DFT results

POI3 [R3m, no. 160] was studied in optB86b-vdW, where its average volume per atom equals 36.6 Å3/atom. Within r2SCAN+U, CuCrF5 [C2/c, no. 15] is found to have an average volume per atom of 12.1 Å3/atom. Within PBE, K2FeCl6 [I4/mmm, no. 139] is found to have a formation energy per atom of -1.28 eV atom⁻¹. YF3 [Pnma] was studied in PBE, where its formation energy per atom equals -4.11 eV atom⁻¹. In the lab, YF3 (Pnma) shows a formation enthalpy of -1718.4 kJ/mol (298 K).